DFT results

Crystal	Space group	Case	measured	Theory	Remark	Result
In7ZnBa2	P4mm	-	-	r2SCAN+rVV10	-	bulk modulus K 45 GPa
Cd2MgSe3	Imm2	-	-	strained cells' stresses (r2SCAN+rVV10)	-	AMSET input longitudinal modulus 73 GPa
CoYSi2	Cmcm	-	-	r2SCAN	-	crystal density 5.26 g/cm3; total density of states (TDOS) at E_F 0.44 per eV per atom
Nb2LiO5	Cc	-	-	r2SCAN	-	calculated VBM–CBM gap 0.1 eV
Ta2O5	Pmmn	-	Ta2O5 (phase not stated): formation enthalpy -489 kcal/mol, or -3.029 eV/atom (298 K)	HSE06	-	ΔE_f -2.9 eV atom⁻¹
GaCu2S3	Cc	temperature: 300	-	Boltzmann equation in PET-MAD, on a structure that the potential relaxed and DFT didn't	-	MLIP-predicted mean relative line width of the phonon modes at room temperature from the Peierls-Boltzmann equation 2.29 %; fractional four-phonon scattering rate Γ_4/Γ_tot of heat-carrying phonons at room temperature from the Boltzmann transport equation (BTE) using an ML interatomic potential 17.3 %; Λ_50 at room temperature (phonon BTE, MLIP) 186.2 nm
(110) ordered Ge0.5Si0.5S2 surface	I-4	-	-	r2SCAN+rVV10	-	E_surf 0.7 J/m^2
thoreaulite (Ta2SnO6)	-	-	-	r2SCAN	-	lattice contribution to the thermal conductivity at room temperature, maximized over direction (Boltzmann equation, r2SCAN functional) 4.51 W/m·K
(110) CdHgMg2S4 surface	I-42m	-	-	r2SCAN	perhaps lowered by a distortion	E_surf 0.6 J/m^2
PaAs2	P4/nmm	-	-	r2SCAN+rVV10	-	net magnetic moment μ 0.0 μB per atom
CuCa4	C2/m	-	-	r2SCAN	-	atomic volume 35 Å³/atom
Lu2C	R-3m	-	-	Ziman's formula (on r2SCAN's electron-phonon coupling, with PBEsol's spin-orbit correction)	-	temperature coefficient of the phonon-limited resistivity at room temperature (r2SCAN, with any spin-orbit correction) 0.384 % per K
Tl4As2S5	Cm	-	-	an independent-particle absorption spectrum (r2SCAN, shifted to HSE06's gap)	-	calculated absorption onset offset E_onset − E_g 0.43 eV; optical anisotropy Δn (589 nm) 0.377; refractive index n (λ = 589 nm) 3.51
Fe3Mn3Si2B	P-62m	-	-	r2SCAN	-	maximum magnetic moment on an individual atom 2.93 Bohr magnetons; μ_0M_s 1.74 T; abs(P(E_F)) 42 %; energy advantage of parallel spin alignment over the best alternative arrangement 27 meV per magnetic atom
Ga3AlO6	P-1	-	-	r2SCAN	-	r2SCAN-BTE κ_l ∥ a at room temperature 17.35 W/m·K; BTE-calculated b-direction phonon thermal conductivity κ_ph at room temperature in r2SCAN 13.86 W/m·K; r2SCAN BTE lattice thermal conductivity along c at room temperature 16.81 W/m·K; cutoff MFP giving half of the total lattice thermal conductivity at room temperature by the BTE with the r2SCAN meta-GGA 100.6 nm; average lattice thermal conductivity κ_L at room temperature without isotope scattering (Boltzmann transport equation, r2SCAN) 15.87 W/m·K; four-phonon scattering fraction for heat-carrying modes at room temperature from the Boltzmann transport equation with r2SCAN 3.5 %
Mo2Nb3	I4/mmm	-	-	r2SCAN+rVV10	-	bulk modulus K 217 GPa
tetragonal GaAgS2	-	-	-	PBEsol, with HSE06's band energies	-	acoustic-mode share of the resistance to electron transport, to the nearest 5 percent 5 %; electron momentum relaxation time 58 fs; mobility of electrons along the most favourable axis, calculated with full matrix elements 510 cm2/V·s; magnitude of the thermoelectric power α for electron doping of 10¹⁸ cm⁻³ within that model 250 μV/K; HSE06 electron DOS effective mass 0.19 m₀; electron mobility perpendicular to the c axis in a tetragonal, trigonal or hexagonal crystal 490 cm2/V·s
ScV3O9	C2/c	-	-	Meep, on r2SCAN+U with the gap of HSE06	-	extinction ratio of the wire grid at 193 nm 19.5 dB; 193 nm transmittance as a wire-grid polarizer 29 %
(001) ordered SnTe0.5S0.5 surface	P21/m	-	-	r2SCAN+rVV10	-	valence band maximum below the vacuum level 4.2 eV
Mg2Ge3O8	C2/m	-	-	AMSET without the carriers' screening of phonons (r2SCAN's bands fitted to HSE06's, with spin-orbit coupling)	-	relative contribution of polar optical phonons to electron scattering in the pure crystal at 900 K 97 %; AMSET n-type PF_best/PF_worst at 900 K and the optimal doping for the best axis 1.5; AMSET power factor at 900 K and optimal electron doping along the most favourable axis 2.6 μW/(cm K²); electrical conductivity at an electron concentration of 10¹⁹ cm⁻³ and 900 K (AMSET) 18 S/cm; electron mobility at n = 10¹⁹ cm⁻³ and 900 K (AMSET) 11 cm2/V·s
Sb4SiSe4	P-3m1	-	-	r2SCAN+D4	-	net magnetic moment μ 0.0 μB per atom
PbNa4O4	Cmcm	-	-	r2SCAN	-	net magnetic moment μ 0.0 μB per atom
(110) TaHfN surface	P4/nmm	-	-	PBEsol	-	vacuum work function 3.9 eV
α-SnS	-	carriers: holes, per-atom: 0.1	-	r2SCAN	-	r2SCAN superconducting transition temperature at a doping of 0.1 holes per atom 12.7 K; anisotropic T_c at a doping of 0.1 holes per atom (r2SCAN) 14.1 K; e-ph coupling parameter for 0.1 doped holes per atom using the r²SCAN functional 1.26; ω_log (r2SCAN, 0.1 holes/atom) 11.0 meV